Calculated properties

Formula; Symmetry; System; Theory; Result
ordered Hf0.75Ti0.25C; Pmmm; -; PBEsol; largest C–ligand distance in the first coordination shell 2.308 Å
IrCS4; P21/c; uniaxially strained by +1.5% along [100]; PBEsol; "largest C–ligand distance in the first coordination shell 1.575 Å; avg. transverse strain ε_T -0.139 %"
Si6Ge3CSn2; P1; -; PBEsol; largest C–ligand distance in the first coordination shell 2.072 Å
Ti8CN3; C222; (001) biaxial strain, ε = +1.2%; r²SCAN; "largest C–ligand distance in the first coordination shell 2.095 Å; lattice strain perpendicular to the (001) planes -0.881 %"
ordered Ge0.5Si1.5C3; Cm; (010) biaxial strain, ε = -1.2%; r²SCAN; "largest C–ligand distance in the first coordination shell 1.663 Å; lattice strain perpendicular to the (010) planes 0.805 %"
Ta3Zr2C5; C2/m; (001) biaxial strain, ε = +2.25%; PBEsol; "largest C–ligand distance in the first coordination shell 2.350 Å; lattice strain perpendicular to the (001) planes -1.125 %"
ordered Ta0.25Nb0.75C; Cmmm; -; PBE; largest C–ligand distance in the first coordination shell 2.251 Å
Sn2Si4C5Ge; Pm; uniaxially strained by +0.5% along [100]; PBE; "largest C–ligand distance in the first coordination shell 2.229 Å; avg. transverse strain ε_T -0.087 %"
CSi7; Amm2; -1% uniaxial strain along [010]; PBEsol; "largest C–ligand distance in the first coordination shell 2.116 Å; avg. transverse strain ε_T 0.267 %"
Mo2W5C7; Cm; uniaxially strained by +3.6% along [001]; r²SCAN; "largest C–ligand distance in the first coordination shell 2.288 Å; avg. transverse strain ε_T -0.722 %"
Nb4Ta4SiCN4; C222; (001) biaxial strain, ε = -1.5%; PBEsol; "largest C–ligand distance in the first coordination shell 2.190 Å; lattice strain perpendicular to the (001) planes 1.293 %"
AuCoC2Se2; Pc; (001) biaxial strain, ε = -1%; PBE; "largest C–ligand distance in the first coordination shell 2.213 Å; lattice strain perpendicular to the (001) planes 0.428 %"
MoZrTi2C4; C2/m; (001) biaxial strain, ε = +1.5%; r²SCAN; "largest C–ligand distance in the first coordination shell 2.295 Å; lattice strain perpendicular to the (001) planes -0.762 %"
Hf2Zr2CN3; Imm2; -1% biaxial strain in the (010) plane; PBEsol; "largest C–ligand distance in the first coordination shell 2.284 Å; lattice strain perpendicular to the (010) planes 0.375 %"
Mo6C5; C2/m; uniaxially strained by +1% along [100]; PBEsol; "largest C–ligand distance in the first coordination shell 2.199 Å; avg. transverse strain ε_T -0.262 %"
Nb4CN3; Imm2; uniaxially strained by +2.4% along [010]; PBEsol; "largest C–ligand distance in the first coordination shell 2.236 Å; avg. transverse strain ε_T -0.392 %"
MoNbCN; C2; (001) biaxial strain, ε = -3%; PBEsol; "largest C–ligand distance in the first coordination shell 2.254 Å; lattice strain perpendicular to the (001) planes 2.130 %"
BiK2CPO7; P21/m; uniaxially strained by +4.5% along [100]; PBEsol; "largest C–ligand distance in the first coordination shell 1.326 Å; avg. transverse strain ε_T -1.257 %"
Mo2Nb2CN3; P2/m; uniaxially strained by -1% along [010]; PBE; "largest C–ligand distance in the first coordination shell 2.207 Å; avg. transverse strain ε_T 0.250 %"
Nb4SiCN2; C2/m; (001) biaxial strain, ε = +1.5%; PBE; "largest C–ligand distance in the first coordination shell 2.259 Å; lattice strain perpendicular to the (001) planes -0.876 %"
Sn2CSi5; Cmm2; uniaxially strained by -3% along [100]; PBEsol; "largest C–ligand distance in the first coordination shell 1.955 Å; avg. transverse strain ε_T 1.039 %"
GeSi6C; Pm; (010) biaxial strain, ε = +3%; PBEsol; "largest C–ligand distance in the first coordination shell 2.115 Å; lattice strain perpendicular to the (010) planes -1.989 %"
W3TaTi4C4; Cm; (001) biaxial strain, ε = +3%; r²SCAN; "largest C–ligand distance in the first coordination shell 2.184 Å; lattice strain perpendicular to the (001) planes -2.799 %"
SiC; Pmm2; +1.2% biaxial strain in the (010) plane; r²SCAN; "largest C–ligand distance in the first coordination shell 1.904 Å; lattice strain perpendicular to the (010) planes -0.623 %"
Ti4CN3; C2/m; +2.25% biaxial strain in the (001) plane; r²SCAN; "largest C–ligand distance in the first coordination shell 2.154 Å; lattice strain perpendicular to the (001) planes -1.122 %"
BC2P; P2221; -; PBE; largest C–ligand distance in the first coordination shell 1.839 Å
Si2CGe; Pmn21; (001) biaxial strain, ε = -1.5%; PBE; "largest C–ligand distance in the first coordination shell 1.992 Å; lattice strain perpendicular to the (001) planes 1.193 %"
Nb2Zr2HfC2N3; Imm2; uniaxially strained by +0.8% along [100]; PBEsol; "largest C–ligand distance in the first coordination shell 2.316 Å; avg. transverse strain ε_T -0.190 %"
Si2CO6; C2; at 8 GPa; LDA; "largest C–ligand distance in the first coordination shell 1.377 Å; relative volume change -7.843 %"
ThCN; C2/m; (100) biaxial strain, ε = -1%; r²SCAN; "largest C–ligand distance in the first coordination shell 1.252 Å; lattice strain perpendicular to the (100) planes 0.694 %"
Mo2TaCN2; Cm; (100) biaxial strain, ε = +1.6%; PBEsol; "largest C–ligand distance in the first coordination shell 2.256 Å; lattice strain perpendicular to the (100) planes -0.878 %"
TaWC2; Pmm2; -1% biaxial strain in the (001) plane; r²SCAN; "largest C–ligand distance in the first coordination shell 2.265 Å; lattice strain perpendicular to the (001) planes 0.666 %"